Calculated properties

According to DFT-PBEsol, chalcopyrite cadmium tin arsenide (+3% biaxial strain in the (001) plane) has a strain energy per atom of 9.558 meV atom⁻¹ and a mean in-plane normal stress in the tension-positive convention of 1.810 GPa.